Calculated properties

SrLaIn4 (Imm2) by r2SCAN => states at the Fermi level per eV per atom of its element (Sr 4d) 0.59, states at the Fermi level per eV per atom of its element (La 5d) 1.11, states at the Fermi level per eV per atom of its element (La 4f) 0.088, states at the Fermi level per eV per atom of its element (In 5s) 0.058, states at the Fermi level per eV per atom of its element (In 5p) 0.28
Cu6GeTaS8 (P63mc) by r2SCAN => states at the Fermi level per eV per atom of its element (Cu 3d) 0.53, states at the Fermi level per eV per atom of its element (Ge 4s) 0.004, states at the Fermi level per eV per atom of its element (Ge 4p) 0.032, states at the Fermi level per eV per atom of its element (Ta 5d) 0.14, states at the Fermi level per eV per atom of its element (S 3p) 0.40
V4SnC2Sb (P-6m2) by r2SCAN => states at the Fermi level per eV per atom of its element (V 3d) 1.04, states at the Fermi level per eV per atom of its element (Sn 5s) 0.028, states at the Fermi level per eV per atom of its element (Sn 5p) 0.19, states at the Fermi level per eV per atom of its element (C 2p) 0.075, states at the Fermi level per eV per atom of its element (Sb 5s) 0.026, states at the Fermi level per eV per atom of its element (Sb 5p) 0.24
LuAgSi (P-62m) by r2SCAN => states at the Fermi level per eV per atom of its element (Lu 5d) 0.24, states at the Fermi level per eV per atom of its element (Lu 4f) 0.001, states at the Fermi level per eV per atom of its element (Ag 4d) 0.024, states at the Fermi level per eV per atom of its element (Si 3p) 0.10
ZrMnAu6 (C2/m) by r2SCAN => states at the Fermi level per eV per atom of its element (Zr 4d) 1.00, states at the Fermi level per eV per atom of its element (Mn 3d) 0.27, states at the Fermi level per eV per atom of its element (Au 5d) 0.080
Y2Sc2Sn2C (I4/mmm) by r2SCAN => states at the Fermi level per eV per atom of its element (Y 4d) 0.083, states at the Fermi level per eV per atom of its element (Sc 3d) 0.042, states at the Fermi level per eV per atom of its element (Sn 5s) 0.001, states at the Fermi level per eV per atom of its element (Sn 5p) 0.012, states at the Fermi level per eV per atom of its element (C 2p) 0.005
Sc7InS5 (Cmcm) by r2SCAN => states at the Fermi level per eV per atom of its element (Sc 3d) 0.97, states at the Fermi level per eV per atom of its element (In 5s) 0.017, states at the Fermi level per eV per atom of its element (In 5p) 0.21, states at the Fermi level per eV per atom of its element (S 3p) 0.058
Yb4Os7Ge6 (Im-3m) by r2SCAN => states at the Fermi level per eV per atom of its element (Yb 5d) 0.26, states at the Fermi level per eV per atom of its element (Yb 4f) 0.87, states at the Fermi level per eV per atom of its element (Os 5d) 0.93, states at the Fermi level per eV per atom of its element (Ge 4s) 0.011, states at the Fermi level per eV per atom of its element (Ge 4p) 0.24
Pt4Zn5Ga2 (P2/m) by r2SCAN => states at the Fermi level per eV per atom of its element (Pt 5d) 0.19, states at the Fermi level per eV per atom of its element (Zn 3d) 0.007, states at the Fermi level per eV per atom of its element (Ga 4s) 0.044, states at the Fermi level per eV per atom of its element (Ga 4p) 0.30
Ti2Pd9Ag (P4/mmm) by r2SCAN => states at the Fermi level per eV per atom of its element (Ti 3d) 0.45, states at the Fermi level per eV per atom of its element (Pd 4d) 0.47, states at the Fermi level per eV per atom of its element (Ag 4d) 0.10
Co2Pd (P-3m1) by r2SCAN => states at the Fermi level per eV per atom of its element (Co 3d) 0.78, states at the Fermi level per eV per atom of its element (Pd 4d) 0.52
VMoRh6 (P-6m2) by r2SCAN => states at the Fermi level per eV per atom of its element (V 3d) 0.48, states at the Fermi level per eV per atom of its element (Mo 4d) 0.43, states at the Fermi level per eV per atom of its element (Rh 4d) 0.61
Sc2Cu2Si3 (Cmcm) by r2SCAN => states at the Fermi level per eV per atom of its element (Sc 3d) 0.50, states at the Fermi level per eV per atom of its element (Cu 3d) 0.069, states at the Fermi level per eV per atom of its element (Si 3p) 0.15
Sr3Pd2Zn2P4 (P-3m1) by r2SCAN => states at the Fermi level per eV per atom of its element (Sr 4d) 0.13, states at the Fermi level per eV per atom of its element (Pd 4d) 0.38, states at the Fermi level per eV per atom of its element (Zn 3d) 0.001, states at the Fermi level per eV per atom of its element (P 3p) 0.28
ordered YIn0.5Ga1.5 (Fmmm) by r2SCAN => states at the Fermi level per eV per atom of its element (Y 4d) 0.76, states at the Fermi level per eV per atom of its element (In 5s) 0.014, states at the Fermi level per eV per atom of its element (In 5p) 0.18, states at the Fermi level per eV per atom of its element (Ga 4s) 0.014, states at the Fermi level per eV per atom of its element (Ga 4p) 0.18
A15 V3As (Pm-3n) by r2SCAN => states at the Fermi level per eV per atom of its element (V 3d) 0.51, states at the Fermi level per eV per atom of its element (As 4s) 0.002, states at the Fermi level per eV per atom of its element (As 4p) 0.015
La2Ru (Pnma) by r2SCAN => states at the Fermi level per eV per atom of its element (La 5d) 0.42, states at the Fermi level per eV per atom of its element (La 4f) 0.032, states at the Fermi level per eV per atom of its element (Ru 4d) 0.13
Hg3Ga4I4 (C2/m) by r²SCAN+rVV10 => states at the Fermi level per eV per atom of its element (Hg 5d) 0.00, states at the Fermi level per eV per atom of its element (Ga 4s) 0.013, states at the Fermi level per eV per atom of its element (Ga 4p) 0.030, states at the Fermi level per eV per atom of its element (I 5p) 0.010
LaPtCu2 (R3m) by r2SCAN => states at the Fermi level per eV per atom of its element (La 5d) 0.57, states at the Fermi level per eV per atom of its element (La 4f) 0.061, states at the Fermi level per eV per atom of its element (Pt 5d) 0.18, states at the Fermi level per eV per atom of its element (Cu 3d) 0.10
Fe2Rh5Ir5 (P-1) by r2SCAN => states at the Fermi level per eV per atom of its element (Fe 3d) 0.61, states at the Fermi level per eV per atom of its element (Rh 4d) 0.96, states at the Fermi level per eV per atom of its element (Ir 5d) 0.92
Ca8RhPt2 (Cm) by r2SCAN => states at the Fermi level per eV per atom of its element (Ca 3d) 0.32, states at the Fermi level per eV per atom of its element (Rh 4d) 0.22, states at the Fermi level per eV per atom of its element (Pt 5d) 0.062
CaScIrO6 (P-31c) by r2SCAN => states at the Fermi level per eV per atom of its element (Ca 3d) 0.037, states at the Fermi level per eV per atom of its element (Sc 3d) 0.054, states at the Fermi level per eV per atom of its element (Ir 5d) 1.34, states at the Fermi level per eV per atom of its element (O 2p) 0.42
NbV3Cr4 (P4/mmm) by r2SCAN => states at the Fermi level per eV per atom of its element (Nb 4d) 0.76, states at the Fermi level per eV per atom of its element (V 3d) 0.93, states at the Fermi level per eV per atom of its element (Cr 3d) 0.68
Ni2In-type Cu2In by r2SCAN => states at the Fermi level per eV per atom of its element (Cu 3d) 0.053, states at the Fermi level per eV per atom of its element (In 5s) 0.057, states at the Fermi level per eV per atom of its element (In 5p) 0.27